Simulation summary

SiO2/Si(001) under 1.5% biaxial compressive strain, O atom (bonded to 3 Si at 1.76 to 1.86 Å; 2.6 Å from the defect's centre; 1.6 Å into the Si from the interface) at interstitial H (charge +1; 0.5 Å into the amorphous SiO2 from the interface) in a stack; DFT-HSE06 (remark: one small model of the interface; includes a wider rearrangement of the stack); oxygen partial atomic charge (IAO scheme, ground state): -0.79 e